Simulation summary

* BaTa4C6 in P4/mmm, ε_[110] = +2%, uniaxial: CHGNet 0.3.0 (machine-learned potential) energy relative to the unstrained cell 3.265 meV/atom, uniaxial stress, positive in tension 3.595 GPa
* RuCo6 in C2/m, +1% (100) biaxial strain, out-of-plane dimension fixed: MACE-MPA-0 (machine-learned potential) energy relative to the unstrained cell 3.084 meV/atom, mean in-plane stress, positive in tension 4.217 GPa
* ScTiPd6 in P4/mmm, +2% biaxial strain in the (001) plane: OFR2 energy relative to the unstrained cell 6.653 meV/atom, mean in-plane stress, positive in tension 3.874 GPa
* Ti5Mg2 in C2/m, ε_[010] = +0.75%, uniaxial: EAM (force field) energy relative to the unstrained cell 0.132 meV/atom, uniaxial stress, positive in tension 0.297 GPa